First-principles data

AlMg2O6Sb in R3, electron carriers; HSE06 + SOC; Seebeck coefficient at 600 K and a carrier concentration of 1e+18 cm⁻³ -470 uV/K; Seebeck coefficient at 600 K and a carrier concentration of 1e+19 cm⁻³ -275 uV/K; Seebeck coefficient at 600 K and a carrier concentration of 1e+20 cm⁻³ -108 uV/K
CuLiO2 in C2/m; DFT (r2SCAN); Li-projected mean phonon frequency 320 1/cm; Cu-projected mean phonon frequency 283 1/cm; O-projected mean phonon frequency 445 1/cm